With DFT-PBE, we obtain for cubic CaTiO3 a computed band gap of 1.89 eV. In the lab, CaTiO3 (Pnma) shows a band gap of 3.4 eV (n-type). Calculations on a (10-10) film of ZnO (about 11 Å thick, with Cd for the outermost Zn) with GLLB-SC yield a computed band gap of 1.89 eV. With DFT (LDA), we obtain for a nanosheet of WSTe (R3m, No. 160) (1 layer) a computed band gap of 1.24 eV. With HSE06@PBE, we obtain for a nanosheet of Zn3Pb2SiCl18 a computed band gap of 2.76 eV. Calculations on delta-H4NBr with PBE0@PBE yield a computed band gap of 6.15 eV. With vdW-DF-C09, we obtain for rock-salt KH a computed band gap of 3.36 eV. With DFT-HSE06, we obtain for rock-salt YN (Fm-3m) a computed band gap of 1.11 eV. As measured, it has a band gap of 1.5 eV. With optB88-vdW, we obtain for a nanosheet of ordered In0.5Ga0.5Se (P63mc, No. 186) (3 layers) a computed band gap of 0.73 eV.